First-principles data

Q: What does DFT-PBEsol give for tetragonal intermetallic RuMo4 (space group I4/mmm, no. 139)?
A: The density of states within about 0.2 eV of the Fermi level is 0.848 states/eV per atom.

Q: What does SevenNet-0 (machine-learned potential) give for tetragonal HfGeO4 (space group I41/a, no. 88) (+1.5% uniaxial strain along [110]) (remark: without LO-TO splitting)?
A: The highest zone-center phonon is 724 cm-1.